DFT results

Ga5P2As2Sb [R3m], +0.5% biaxial strain in the (10-10) plane by DFT-LDA -> theoretical band gap Eg 0.00 eV
rhombohedral Mg2Hg3Se3Te2 [R3m, #160], (0001)-plane biaxial strain: +3%, cell clamped out of plane by r2SCAN meta-GGA -> nearest-neighbor distance averaged over all atoms 2.710 angstrom, shortest Se nearest-neighbour distance 2.600 angstrom, d_max from Se to its first coordination shell 2.770 angstrom